sapphire (Al2O3), complex of Mg on the Al site and C on the O site, charge -1, spin 1, about C1 symmetry, nucleus: Al with 5 O at 1.85 to 1.99 Å and 1 C at 2.07 Å, 2.07 Å from the atom with the most spin by PBEsol on HSE06 geometries (remark: the isotropic part lacks core polarization) → isotropic ²⁷Al hyperfine coupling a 39.7 MHz, axial ²⁷Al hyperfine coupling b (A∥ = a + 2b) 5.91 MHz